Simulation summary

- 4H-CSi [P6_3mc], interstitial fluorine atom, optimal growth conditions for forming the defect: r2SCAN with HSE06 band edges formation energy with Fermi level at valence band top (charge +1) 4.75 eV, formation energy with Fermi level at valence band top (charge -1) 6.74 eV
- Ni2P2O7 [C2/m]: r2SCAN+U calculated least direct gap 4.11 eV